DFT-HSE06 gives RbTl2F7 (1 0 0) (space group Cmmm, no. 65) (13.8 Å thick film) a calculated smallest direct gap of 4.118 eV.
DFT-HSE06 predicts that strontium hydride fluoride (1 0 0) (space group P4/nmm, no. 129) (14.3 Å thick film) has a calculated smallest direct gap of 4.148 eV.
DFT-HSE06 gives the (11-20) surface of Y2AsSb (space group P63/mmc) (6.2 Å film) a calculated smallest direct gap of 0.519 eV.
HISS+SOC predicts that CdHg2SeTe2 (1 0 0) (space group Imm2, no. 44) (6.8 Å thick film) has a calculated smallest direct gap of 1.536 eV.
HSE06+D3(BJ) predicts that a 2D slab of SnGeSb4Te8 (space group Pm, no. 6) (1 layer thick) has a calculated smallest direct gap of 0.564 eV.
HSE06+D3(BJ) gives HfTeHI (space group R3m) a calculated smallest direct gap of 2.660 eV and a hole mass (harmonic mean over directions) of 0.558 m_e.
DFT-r2SCAN predicts that SrCaSi (1 1 0) (space group F-43m, no. 216) (5.2 Å thick film) has a calculated smallest direct gap of 0.729 eV.
DFT-HSE06 gives B4PAs2Sb (space group Cm, no. 8) a calculated smallest direct gap of 1.768 eV.
r²SCAN+D4 gives the (11-20) surface of BaBePH (space group P3m1) (13.9 Å film) a calculated smallest direct gap of 2.053 eV.
DFT-HSE06 predicts that K2CdSnS4 (1 0 0) (space group C2, no. 5) (7.1 Å thick film) has a calculated smallest direct gap of 2.983 eV.
HSEsol predicts that a (001) slab of sodium monophosphide (thickness ~10 Å, K replacing the outermost Na atoms) has a calculated smallest direct gap of 1.168 eV.
MS-PBEl predicts that Hf2N2Se (space group P63/mmc) has a calculated smallest direct gap of 2.037 eV.
r²SCAN+SOC gives a 2D slab of Hf3S2Se3Te (space group Cm, no. 8) (1 layer thick) a calculated smallest direct gap of 0.572 eV.
sX-LDA predicts that LiSrAs (space group Pnma, no. 62) has a calculated smallest direct gap of 1.354 eV.
DFT-HSE06 gives CdSnAsSb (11-20) (space group R3m, no. 160) (4.4 Å thick film) a calculated smallest direct gap of 1.562 eV.
HISS predicts that Na2LiPSe4 (1 0 0) (space group I-4, no. 82) (7.1 Å thick film) has a calculated smallest direct gap of 3.364 eV.